First-principles data

A sheet of WSeTe in C2/m (2 layers) was studied in rev-vdW-DF2, where its E_vac − EF equals 4.81 eV. Zr3Ti3FeSe2 in P31m was studied in HSE, where its N(E) within ~0.4 eV of EF equals 0.466 states/eV per atom.